First-principles data

Crystal & Case & Method & Remark & a_iso(⁶⁷Zn) [MHz] & Axial hyperfine parameter b(⁶⁷Zn) (where A∥ = a + 2b) [MHz] \\
\hline
OZn & Tc-for-Zn substitution, charge +3, spin 1, about C3v symmetry, nucleus: Zn with 4 O at 1.95 to 2.09 Å, 3.45 Å from the atom with the most spin, mean of 3 alike & DD-PBE0 on HSE06 geometries & the isotropic part lacks core polarization & 3.02 & 0.40 \\